Sc(101̄0)–ML MoS₂ interface by r²SCAN+rVV10 with HSE06 band edges (remark: the sheet didn't stay whole; this method failed a lab check: a barrier's change between two contacts, against spectra) -> electron barrier 0.858 eV, hole barrier 1.22 eV
crystalline AuNb on amorphous Al2O3 with 4.5 O/nm² between them by r²SCAN with HSE06 band edges (remark: a learned potential made the glass; doubtful) -> hole barrier 3.628 eV
Ni₂Si/diamond(110) stack by r²SCAN with HSE06 band edges (remark: this method failed its lab check) -> electron barrier 4.33 eV, hole barrier 0.97 eV
a-HfSiO₄ with a Bi₃Ta metal gate by r2SCAN (remark: a learned potential made the glass; this method failed a lab check: effective work function on HfO₂) -> effective work function 4.464 eV
CaAu5 on Si(001) by r2SCAN -> interface energy 0.29 J/m²
KNO₃(112̄0)/Na₂Se(111) heterointerface by r²SCAN+rVV10 with HSE06 band edges -> valence offset (film less substrate) -3.12 eV, conduction offset (film less substrate) -1.02 eV
TeO₂(101)/rhombohedral Ga₂O₃(0001) heterointerface by r²SCAN+rVV10 with HSE06 band edges -> valence offset (film less substrate) -0.19 eV, conduction offset (film less substrate) -0.70 eV
Rh(111)/cubic perovskite-structured KMgF₃(110) interface by r²SCAN+rVV10 -> spacing 2.19 Å